Computed values

crystal, space group, case, theory, bulk modulus [GPa]
Al₇NiCrV, No. 139, no spin, r2SCAN, 141